Calculated properties

Task: estimate the GGA-PBEsol result for As substituting for Te in Cu2CdSnSe2Te2 (space group Fmm2) (1 in 8).
Answer: density of states within about 0.4 eV of the Fermi level 0.271 states/eV per atom

Task: estimate the MACE-MPA-0 (machine-learned potential) result for the (11-20) face of MnIr3 (space group P-6m2) (thickness t = 5.4 Å).
Answer: surface energy 2.7 J/m²

Q: What does r2SCAN meta-GGA give for TaMo3 (space group P4/mmm)?
A: The lattice constant a is 3.181 Å and the lattice constant c is 12.77 Å.

Q: What does HSE06 hybrid DFT give for a Nb substitutional on Ti (Nb_Ti) in TiOsRuSi (space group F-43m) (25% Nb substitution)?
A: The calculated widest gap near the Fermi level is 0.351 eV and the calculated gap between filled and empty levels is 0.000 eV.

Task: estimate the r2SCAN+rVV10 result for a neutral Se antisite on the S site (Se_S) (site 2 of 3) in Ta2W2S3Se5 (space group P3m1) (36-atom supercell).
Answer: density of states within about 0.4 eV of the Fermi level 0.328 states/eV per atom

Task: estimate the HSE06+D3(BJ) result for a free-standing 2D crystal of ThSe2Cl2 (space group C2/m) (2L).
Answer: ionization potential 6.4 eV

Task: estimate the MACE-MPA-0 (machine-learned potential) result for the (11-20) surface of SrHOI (space group P63mc) (10.5 Å film).
Answer: surface energy 0.3 J/m²

Task: estimate the DFT-LDA result for InGaAlB2Sb5 (space group Cm).
Answer: density of states within about 0.4 eV of the Fermi level 0.063 states/eV per atom

Q: What does PET-MAD-S 1.6 (machine-learned potential) give for a neutral Rh-site vacancy (V_Rh) (8-fold site) in Rh3CuAl2 (space group P4/mmm) (24-site supercell, all Δμ = 0 relative to the elemental phases)?
A: The formation energy is 1.5 eV.

Task: estimate the r2SCAN meta-GGA result for the (110) face of Zr5Se4 (space group I4/m) (thickness t = 7.3 Å) (remark: doubtful).
Answer: density of states within about 0.2 eV of the Fermi level 0.411 states/eV per atom

Q: What does PET-OMAD-S (machine-learned potential) give for the (11-20) face of CdGaSbTe (space group R3m) (thickness t = 6.6 Å)?
A: The surface energy is 0.4 J/m².

Q: What does EV93 give for the (10-10) surface of Zr2CoGa3 (space group P63/mmc) (9.0 Å film)?
A: The work function is 3.2 eV.

Q: What does HSE06 hybrid DFT give for a Rh substitutional on In (Rh_In) in InSiTe3 (space group P-31m) (1/6 substitution)?
A: The calculated widest gap near the Fermi level is 1.044 eV and the calculated gap between filled and empty levels is 1.044 eV.

Task: estimate the PBEsol+D3(BJ) result for a neutral native Cs interstitial (Cs_i) in Cs2Hg3Se4 (space group C2/m) (36-atom supercell) (remark: doubtful: the moment doesn't fit the electron count, so bands are partly filled on this k-mesh).
Answer: net spin moment of the cell 0.749 μB and largest spin moment on one atom 0.126 μB

Task: estimate the r2SCAN meta-GGA result for Pd4Bi4Te3Se (space group R3).
Answer: density 9.617 g/cm³, mean distance to the nearest neighbour 2.748 Å, lattice constant a 9.437 Å, lattice constant c 11.57 Å, mean distance from Se to its 4 nearest neighbours 2.743 Å and mean distance from Te to its 4 nearest neighbours 2.800 Å

Task: estimate the HSE06 hybrid DFT result for the (010) face of Ag2SnSe3 (space group Imm2) (thickness t = 6.3 Å).
Answer: ionization potential 5.7 eV

Q: What does r2SCAN meta-GGA give for TaCu2 (space group P6/mmm)?
A: The lattice constant a is 4.238 Å and the lattice constant c is 2.596 Å.

Q: What does rMS-RPBEl give for a neutral S-site vacancy (V_S) (next to 3 Cd and 1 Hg) in CdHg2ZnS4 (space group R3m) (32-site supercell, all Δμ = 0 relative to the elemental phases) (remark: doubtful: it includes the strain energy of another functional's geometry)?
A: The formation energy is 1.4 eV.

Q: What does r2SCAN meta-GGA give for a neutral O-site vacancy (V_O) (site 4 of 14) in α-YPS (44-site supercell, all Δμ = 0 relative to the elemental phases)?
A: The formation energy is 6.2 eV.

Q: What does GGA-PBEsol give for a neutral Ca vacancy in Ca3Mg2Au3 (space group P-31m) (48-atom cell)?
A: The density of states within about 0.4 eV of the Fermi level is 0.522 states/eV per atom.

Task: estimate the GGA-PBEsol result for Ta8Nb (space group I4/mmm).
Answer: volume 18 Å³ per atom

Task: estimate the HSE06 hybrid DFT result for Sr4In2Au6Sn3Ge5 (space group Fmm2).
Answer: calculated band gap 0.0 eV

Task: estimate the HSE06 hybrid DFT result for a neutral Pb-site vacancy (V_Pb) in Zr2PbO2 (space group I4/mmm) (25-atom supercell).
Answer: density of states within about 0.4 eV of the Fermi level 0.349 states/eV per atom

Q: What does r2SCAN meta-GGA give for a Ni substitutional on Cu (Ni_Cu) in YCu2O4 (space group C2/c) (1/8 substitution)?
A: The substitution energy is -0.8 eV.